Calculated properties

Nb3Sb2Te5 (I-43m), (100) surface; DFT-r2SCAN; surface energy per unit area: 1.06 J/m2
Ba4Fe4O11 (Amm2, orthorhombic); DFT-r2SCAN; largest atomic magnetic moment: 3.71 Bohr magnetons; magnetic polarization J: 0.00 T
Fe6PbSi (P4/mmm), (001) surface; RPBE; DFT (RPBE) adsorption energy for O*: -0.687 eV
zircon-type ZrSiO4, vacancy on the zirconium sublattice; the study of a defect (r2SCAN, against HSE06's band edges, with one trapped carrier's self-interaction removed); formation energy of the defect with the Fermi level at mid-gap, under growth conditions that favour it: 4.78 eV
cassiterite (SnO2); DD-RSH-CAM; bandgap calculated with the DD-RSH-CAM functional: 3.81 eV [measured: band gap 3.47 eV (298 K)]
CrB-type NdPt; DFT-r2SCAN; shear modulus: 32 GPa; Young's modulus (Y): 86 GPa
ordered Ga0.25Al0.75Sb (P-43m, cubic), silicon on the antimony site; the study of a defect (r2SCAN+rVV10, against HSE06's band edges); formation energy of the defect with the Fermi level at mid-gap, under growth conditions that favour it: 0.46 eV
RuGa2 (Fddd, orthorhombic); DFT-r2SCAN; high-frequency dielectric constant ε_∞ (r2SCAN): 24.65
LiSnCl3 (R3c, rhombohedral); r2SCAN+rVV10; bulk modulus B: 16 GPa
MgBeTe2 (I-42d, tetragonal); QSGW; lowest direct quasiparticle bandgap at the QSGW level: 3.91 eV
Mo2SbS2 (C2/m, monoclinic); DFT-r2SCAN; E_form: -0.45 eV/atom
SrScPt (P4/nmm, tetragonal); DFT-r2SCAN; bulk modulus B: 42 GPa
LaBiO4 (P21/c, monoclinic); r2SCAN+rVV10; density: 7.27 g/cm^3; formation energy with respect to competing phases: 54 meV/atom; E_coh per atom: 5.21 eV/atom
Hf3Co2Si3 (Cmcm, orthorhombic); DFT-r2SCAN; elongation of the equilibrium crystal shape: 1.05; flatness of the Wulff polyhedron: 1.151; largest {hkl} Wulff area fraction: 18 %; Wulff-shape surface energy Σγ_hkl A_hkl/ΣA_hkl: 2.24 J/m2; formation energy of a 5 nm nanoparticle: -0.552 eV/atom; sphericity of the equilibrium crystal shape: 0.95
In5As3S3 (Cm, monoclinic); G0W0 with the Wannier-Mott model (from r2SCAN) (remark: with the binding by the Wannier-Mott model); calculated G0W0+BSE optical gap: 1.55 eV; lowest zero-momentum exciton energy E_X (G0W0/BSE): 1.55 eV
Ba2Cd3Bi4 (Cmce, orthorhombic); DFT-r2SCAN; volume: 32.3 Å^3/atom
Ta2Cr (P42/mnm, tetragonal); r2SCAN+rVV10; shear modulus: 88 GPa; Young's modulus (Y): 228 GPa
KCu2AsS3(1-11) slab (P-1, triclinic); DFT-r2SCAN; surface energy per unit area: 0.32 J/m2
Ba6Si2O (P21/c, monoclinic), vacancy on the oxygen sublattice; the study of a defect in DD-RSH-CAM (with r2SCAN's lattice and size correction); separation of the deepest V_O level from E_V or E_C, whichever is closer (DD-RSH-CAM): 0.07 eV; depth of the defect donor level below the conduction band edge (DD-RSH-CAM functional): 0.07 eV
YNi2B2 (C2/c, monoclinic); DFT-r2SCAN; volume: 12.0 Å^3/atom
Tl2Ba2CuO6 (I4/mmm); DFT-r2SCAN; calculated band-gap energy: 0.00 eV
Co9Si4B2 (I-42m, tetragonal); DFT-r2SCAN; shear modulus: 121 GPa; Young's modulus (Y): 311 GPa
CeHf3O8 (P1, triclinic); DFT-r2SCAN; density: 9.43 g/cm^3; formation energy with respect to competing phases: 56 meV/atom; E_coh per atom: 7.54 eV/atom
Sc16Cu32Ga15As (Im-3m, cubic); DFT-PBEsol; magnetic moment: 0.00 μ_B/atom